First-principles data

| crystal | space group | theory | remark | result |
|---|---|---|---|---|
| Bi2S2Se | R-3m | rev-vdW-DF2 | - | direction-averaged hole mass mh (harmonic mean) 0.257 m_e; Voigt–Reuss–Hill shear modulus 24.13 GPa; Young's modulus E in the Hill approximation 60.17 GPa; second-order elastic constant C11 89.14 GPa; second-order elastic constant C12 26.64 GPa |
| mercury lead chloride (HgPbCl6) | R-3 | AK13 | doubtful | direction-averaged hole mass mh (harmonic mean) 3.138 m_e |
| LiLa2TaS4O2 | P1 | vdW-DF2 | - | direction-averaged hole mass mh (harmonic mean) 0.880 m_e |
| Bi2Se2ICl | Cm | r2SCAN+D3(BJ) | - | direction-averaged hole mass mh (harmonic mean) 0.934 m_e; largest normal-mode wavenumber at the simulation cell's Brillouin-zone center 195.6 cm-1; ΔE_mix vs. P63mc BiSeI and P63mc BiSeCl 6.720 meV per atom |
| Al3BP3N | Pmm2 | HSE06 hybrid DFT | doubtful | direction-averaged hole mass mh (harmonic mean) 0.521 m_e |
| Pb5SSe2Te2 | R3m | DFT (PBEsol) | doubtful | direction-averaged hole mass mh (harmonic mean) 0.107 m_e |
| barium magnesium sulfide (BaMgS2) | Pnma | PBEsol+D3 | - | direction-averaged hole mass mh (harmonic mean) 0.719 m_e |
| Tl2ZrCl4Br2 | C2/m | r2SCAN meta-GGA | - | direction-averaged hole mass mh (harmonic mean) 1.560 m_e |
| Be2Si2N3Sb | C2 | r2SCAN meta-GGA | - | direction-averaged hole mass mh (harmonic mean) 0.667 m_e |
| Fr2Li3Cl5 | C2/m | r2SCAN meta-GGA | - | direction-averaged hole mass mh (harmonic mean) 1.872 m_e |
| PbHgTeSe | Cm | PBEsol+U | doubtful | direction-averaged hole mass mh (harmonic mean) 0.500 m_e |
| Sn4SSe2Te | R3m | optB88-vdW | doubtful: the gap is so narrow that the bands may be inverted | direction-averaged hole mass mh (harmonic mean) 0.209 m_e |
| NaAg4Br5 | I4/mmm | r2SCAN+D3(BJ)-ATM | - | direction-averaged hole mass mh (harmonic mean) 0.727 m_e |
| calcium thorium iodide (CaThI6) | C2/m | rVV10 | - | direction-averaged hole mass mh (harmonic mean) 1.187 m_e; Voigt–Reuss–Hill shear modulus 8.50 GPa; Young's modulus E in the Hill approximation 21.79 GPa; Poisson's ratio (Voigt–Reuss–Hill average) 0.281 |
| cadmium tin zinc oxide (CdSn2ZnO4) | Pm | r2SCAN meta-GGA | - | direction-averaged hole mass mh (harmonic mean) 0.689 m_e |
| Rb2Li2TeSe | Imma | DFT (PBEsol) | doubtful | direction-averaged hole mass mh (harmonic mean) 0.814 m_e |
| Sr2Sn intermetallic | Fm-3m | HLE16 | - | direction-averaged hole mass mh (harmonic mean) 0.746 m_e |
| cadmium bismuth lead oxide (CdBi2PbO6) | R3 | r2SCAN+rVV10 | - | direction-averaged hole mass mh (harmonic mean) 2.745 m_e |
| ordered Cs0.5Rb1.5Te | P-4m2 | DFT (PBEsol) | - | direction-averaged hole mass mh (harmonic mean) 1.899 m_e; Voigt–Reuss–Hill shear modulus 5.15 GPa; Young's modulus E in the Hill approximation 13.56 GPa; second-order elastic constant C11 19.10 GPa; second-order elastic constant C12 9.51 GPa |
| Hf2Ti2N4SO | Amm2 | DFT (PBEsol) | - | direction-averaged hole mass mh (harmonic mean) 0.596 m_e; largest normal-mode wavenumber at the simulation cell's Brillouin-zone center 837.2 cm-1 |
| potassium sodium silver telluride (K3NaAg2Te3) | Amm2 | HSE06 hybrid DFT | - | direction-averaged hole mass mh (harmonic mean) 0.308 m_e |
| Cd2MgS2Te | I-4m2 | r2SCAN meta-GGA | doubtful | direction-averaged hole mass mh (harmonic mean) 0.568 m_e |
| CaAl2S4 | I422 | LMBJ | - | direction-averaged hole mass mh (harmonic mean) 1.387 m_e |
| InGa2BAs2P2 | Cm | HSE06 hybrid DFT | - | direction-averaged hole mass mh (harmonic mean) 0.194 m_e; ΔE_mix vs. Cm InGa2BAs4 and Cm InGa2BP4 -4.383 meV per atom |
| CsSbS2 | R3m | r2SCAN meta-GGA | - | direction-averaged hole mass mh (harmonic mean) 1.566 m_e |
| strontium calcium lead oxide (SrCaPb2O6) | Pmc2_1 | r2SCAN meta-GGA | doubtful | direction-averaged hole mass mh (harmonic mean) 1.020 m_e |
| calcium silver gold oxide (Ca2AgAuO4) | C2/m | MS0 | - | direction-averaged hole mass mh (harmonic mean) 0.766 m_e |
| sodium lanthanum lithium chloride (NaLaLi2Cl6) | R3 | r2SCAN+rVV10 | - | direction-averaged hole mass mh (harmonic mean) 1.669 m_e |
| Zr3Pd4Bi4 intermetallic | I-42m | r2SCAN meta-GGA | - | direction-averaged hole mass mh (harmonic mean) 0.561 m_e; largest normal-mode wavenumber at the simulation cell's Brillouin-zone center 194.5 cm-1 |
| NaCaLuF6 | P3 | vdW-DF-cx | doubtful | direction-averaged hole mass mh (harmonic mean) 6.551 m_e |
| ordered Cd0.6Hg0.4Te | R3m | rMGGAC | - | direction-averaged hole mass mh (harmonic mean) 0.246 m_e |
| ZnHfN2 | I41/amd | r2SCAN meta-GGA | - | direction-averaged hole mass mh (harmonic mean) 0.572 m_e |